DFT results

Ba2CN2H2 (P-3m1) by B1WC => elastic modulus C33 72.42 GPa, elastic modulus C44 5.43 GPa, Poisson's ratio (Voigt–Reuss–Hill average) 0.374, longitudinal wave velocity of the polycrystalline aggregate 3.913 km s⁻¹, polycrystalline shear wave velocity 1.753 km s⁻¹, Debye temperature (elastic) 217.3 K
Cs2ReF6 (cesium rhenium fluoride) (P-3m1) by HSE => calculated band-gap energy 4.21 eV
Mg-Zr-Sc-Ru compound MgZr2ScRu2 (P4mm) by r²SCAN => average volume per atom 19.0 A^3/atom
La2Fe4RhB4 (lanthanum iron rhodium boride) (Fmmm) by DFT-LDA => net magnetization 0.22 μB per atom
Rb2VBr5 (I4mm) by r²SCAN => heat of formation -1.67 eV atom⁻¹
Li2MgBr4 (lithium magnesium bromide) (Cmmm), -0.8% axial strain in the [010] direction by GLLB-SC => calculated direct gap E_g,dir 7.933 eV
Mn2N (Pnnm), +2% biaxial strain in the (001) plane by MS0 => DOS within ~0.2 eV of E_F 0.426 states/eV per atom, spin polarization near the Fermi level 6.12 %, highest spin moment of any atom 2.525 μB, E_strained − E_unstrained 7.911 meV atom⁻¹, average of the two in-plane principal stresses (tension taken as positive) 8.470 GPa; vs expt.: unstrained Mn2N (ξ-Fe2N type, Pbcn): ordered moment = 1.4 μB (for Mn, 230 K, neutron diffraction)
Mn-Pt-Pd-Ni compound Mn4PtPdNi2 (Cmmm), under 10 GPa pressure by r²SCAN => net magnetization 2.03 μB per atom
Cu9Zn2 (C2/m) by vdW-DF-cx => calculated band-gap energy 0.00 eV
Zn3Mg3Se4Te2 (P3m1) by HSE => calculated band-gap energy 1.68 eV
Sr4Hf3O10 (strontium hafnium oxide) (I4/mmm), under 10 GPa pressure by PET-OMat-S+D3(BJ) (machine-learned potential) => average volume per atom 13.6 A^3/atom
C10H5FN2 (P-1) by HSE06+D3(BJ) (remark: without LO-TO splitting) => highest-frequency Γ mode without LO–TO splitting 3253 cm-1